Calculated properties

PET-OMAD-S (machine-learned potential) gives TiWN$_2$ [Pmm2] a shear modulus (Hill average) of 211.3 GPa, a Young's modulus (Hill average) of 517.6 GPa, a Poisson's ratio (Hill average) of 0.225, a longitudinal speed of sound in a polycrystal of 7.315 km/s, a transverse speed of sound in a polycrystal of 4.360 km/s and an elastic Debye temperature of 673.8 K.

PBEsol gives ordered Hf$_{0.5}$Ti$_{0.5}$O$_2$ [I4$_1$/amd] a shear modulus (Hill average) of 51.93 GPa, a Young's modulus (Hill average) of 143.9 GPa, an elastic constant C11 of 347.7 GPa, an elastic constant C12 of 127.0 GPa, an elastic constant C13 of 139.5 GPa and an elastic constant C33 of 387.7 GPa.

MACE-MPA-0 (machine-learned potential) predicts that In5GaN5As [P3m1] has a shear modulus (Hill average) of 31.48 GPa, a Young's modulus (Hill average) of 85.17 GPa, an elastic constant C11 of 136.6 GPa, an elastic constant C12 of 60.97 GPa, an elastic constant C13 of 77.01 GPa and an elastic constant C33 of 178.3 GPa.

PET-OMat-S (machine-learned potential) gives Cu$_2$CoCrO$_4$ [C2/m] a shear modulus (Hill average) of 58.03 GPa, a Young's modulus (Hill average) of 154.3 GPa, a Poisson's ratio (Hill average) of 0.330, a longitudinal speed of sound in a polycrystal of 6.264 km/s, a transverse speed of sound in a polycrystal of 3.158 km/s and an elastic Debye temperature of 477.3 K.

MACE-MPA-0 (machine-learned potential) gives molybdenum diboride (MoB$_2$) [I4$_1$/amd] a shear modulus (Hill average) of 140.9 GPa, a Young's modulus (Hill average) of 366.7 GPa, an elastic constant C11 of 489.5 GPa, an elastic constant C12 of 257.0 GPa, an elastic constant C13 of 174.8 GPa and an elastic constant C33 of 570.6 GPa. In the lab, MoB2 (phase not stated) shows a Young's modulus of 569 GPa.

PET-OMAD-S (machine-learned potential) gives Cd$_2$MgS$_2$Te [Imm2] a shear modulus (Hill average) of 14.67 GPa, a Young's modulus (Hill average) of 40.08 GPa, a Poisson's ratio (Hill average) of 0.366, a longitudinal speed of sound in a polycrystal of 3.927 km/s, a transverse speed of sound in a polycrystal of 1.804 km/s and an elastic Debye temperature of 201.5 K.

PBEsol predicts that strontium metaniobate (SrNb$_2$O$_6$) [C2/m] has a shear modulus (Hill average) of 46.12 GPa, a Young's modulus (Hill average) of 119.2 GPa, a Poisson's ratio (Hill average) of 0.292, a longitudinal speed of sound in a polycrystal of 5.792 km/s and a transverse speed of sound in a polycrystal of 3.138 km/s.

PET-MAD-S 1.6+D3(BJ) (machine-learned potential) predicts that FrScSe$_2$ [R-3m] has a shear modulus (Hill average) of 24.52 GPa, a Young's modulus (Hill average) of 61.34 GPa, an elastic constant C11 of 74.56 GPa, an elastic constant C12 of 21.57 GPa, an elastic constant C13 of 21.82 GPa and an elastic constant C33 of 90.83 GPa.

PET-OMAD-S (machine-learned potential) gives Ga$_4$SnSb$_2$Se [I-42m] a shear modulus (Hill average) of 24.91 GPa, a Young's modulus (Hill average) of 63.44 GPa, an elastic constant C11 of 69.33 GPa, an elastic constant C12 of 36.80 GPa, an elastic constant C13 of 35.03 GPa and an elastic constant C33 of 67.23 GPa.

PET-OMat-S (machine-learned potential) predicts that Sc$_2$HfPd [P4/mmm] has a shear modulus (Hill average) of 34.45 GPa, a Young's modulus (Hill average) of 90.67 GPa, an elastic constant C11 of 128.8 GPa, an elastic constant C12 of 63.68 GPa, an elastic constant C13 of 67.02 GPa and an elastic constant C33 of 94.24 GPa.

PET-OMat-S (machine-learned potential) predicts that ordered Cd$_{0.8}$Hg$_{0.2}$S [R3m] has a shear modulus (Hill average) of 17.86 GPa, a Young's modulus (Hill average) of 48.13 GPa, an elastic constant C11 of 82.32 GPa, an elastic constant C12 of 40.49 GPa, an elastic constant C13 of 35.15 GPa and an elastic constant C33 of 87.03 GPa.

PET-OMAD-S (machine-learned potential) predicts that TaNiCuAl [F-43m] has a shear modulus (Hill average) of 47.35 GPa, a Young's modulus (Hill average) of 130.2 GPa, an elastic constant C11 of 208.3 GPa, an elastic constant C12 of 157.3 GPa, an elastic constant C44 of 71.62 GPa and a Poisson's ratio (Hill average) of 0.376.

MACE-MPA-0 (machine-learned potential) gives Ti$_3$Zn$_2$Cd [Cmmm] a shear modulus (Hill average) of 48.15 GPa, a Young's modulus (Hill average) of 126.3 GPa, a Poisson's ratio (Hill average) of 0.311, a longitudinal speed of sound in a polycrystal of 5.223 km/s, a transverse speed of sound in a polycrystal of 2.734 km/s and an elastic Debye temperature of 356.8 K.

MACE-MPA-0 (machine-learned potential) predicts that HfCu [P4/nmm] has a shear modulus (Hill average) of 56.97 GPa, a Young's modulus (Hill average) of 149.5 GPa, an elastic constant C11 of 185.8 GPa, an elastic constant C12 of 97.66 GPa, an elastic constant C13 of 108.2 GPa and an elastic constant C33 of 194.2 GPa.

PBEsol predicts that In$_4$HfO$_8$ [C2/m] has a shear modulus (Hill average) of 41.97 GPa, a Young's modulus (Hill average) of 113.0 GPa, a Poisson's ratio (Hill average) of 0.346, a longitudinal speed of sound in a polycrystal of 5.167 km/s and a transverse speed of sound in a polycrystal of 2.507 km/s.

PBEsol gives K$_2$InGaH$_4$ [Amm2] a shear modulus (Hill average) of 10.93 GPa, a Young's modulus (Hill average) of 27.36 GPa, a highest zone-centre vibration of the computed cell of 1580 cm⁻¹, an energy of mixing from KGaH2 and KInH2 in the Cmcm structure of 4.388 meV/atom, a Poisson's ratio (Hill average) of 0.251 and a longitudinal speed of sound in a polycrystal of 3.386 km/s.

PET-OMat-S (machine-learned potential) predicts that rhombohedral YMn₂Zn [No. 160] has a shear modulus (Hill average) of 40.64 GPa, a Young's modulus (Hill average) of 102.4 GPa, an elastic constant C11 of 140.8 GPa, an elastic constant C12 of 41.75 GPa, an elastic constant C13 of 40.97 GPa and an elastic constant C33 of 114.2 GPa.

PET-MAD-S 1.6 (machine-learned potential) gives NbW$_3$Ru$_2$C$_3$ [P3m1] a shear modulus (Hill average) of 80.34 GPa, a Young's modulus (Hill average) of 219.1 GPa, an elastic constant C11 of 356.8 GPa, an elastic constant C12 of 230.7 GPa, an elastic constant C13 of 192.4 GPa and an elastic constant C33 of 478.3 GPa.

MACE-MPA-0 (machine-learned potential) predicts that ZnHgSSe [Cc] has a shear modulus (Hill average) of 19.38 GPa, a Young's modulus (Hill average) of 51.72 GPa, a highest zone-centre vibration of the computed cell of 268.6 cm⁻¹, an energy of mixing from Hg2SSe and Zn2SSe in the I-42d structure of 10.75 meV/atom, a Poisson's ratio (Hill average) of 0.334 and a longitudinal speed of sound in a polycrystal of 3.533 km/s.

PET-OMat-S (machine-learned potential) gives TaPd$_6$Al [P4/mmm] a shear modulus (Hill average) of 80.77 GPa, a Young's modulus (Hill average) of 209.2 GPa, an elastic constant C11 of 260.0 GPa, an elastic constant C12 of 125.1 GPa, an elastic constant C13 of 131.1 GPa and an elastic constant C33 of 239.1 GPa.

PET-MAD-S 1.6 (machine-learned potential) gives PbAg$_2$S$_2$ [P-3m1] a shear modulus (Hill average) of 15.67 GPa, a Young's modulus (Hill average) of 43.25 GPa, an elastic constant C11 of 80.24 GPa, an elastic constant C12 of 49.68 GPa, an elastic constant C13 of 49.75 GPa and an elastic constant C33 of 81.83 GPa.

PET-MAD-S 1.6 (machine-learned potential) gives BaSrLi [I4mm] a shear modulus (Hill average) of 8.51 GPa, a Young's modulus (Hill average) of 20.34 GPa, an elastic constant C11 of 22.79 GPa, an elastic constant C12 of 4.31 GPa, an elastic constant C13 of 6.79 GPa and an elastic constant C33 of 18.90 GPa.

PET-MAD-S 1.6 (machine-learned potential) gives ordered AlAs$_{0.6}$Sb$_{0.4}$ [Imm2] a shear modulus (Hill average) of 34.61 GPa, a Young's modulus (Hill average) of 86.99 GPa, a Poisson's ratio (Hill average) of 0.257, a Vickers hardness (empirical estimate) of 5.227 GPa, a longitudinal speed of sound in a polycrystal of 5.179 km/s and a transverse speed of sound in a polycrystal of 2.964 km/s.

PET-MAD-S 1.6 (machine-learned potential) predicts that NaRbTa$_2$S$_4$ [P-3m1] has a shear modulus (Hill average) of 47.50 GPa, a Young's modulus (Hill average) of 117.9 GPa, an elastic constant C11 of 149.4 GPa, an elastic constant C12 of 56.31 GPa, an elastic constant C13 of 31.45 GPa and an elastic constant C33 of 149.0 GPa.